Simulation summary

crystal & symmetry & theory & magnetization M [μB/atom] \\
\hline
PtN2 & Pa-3 & r²SCAN & 0.00 \\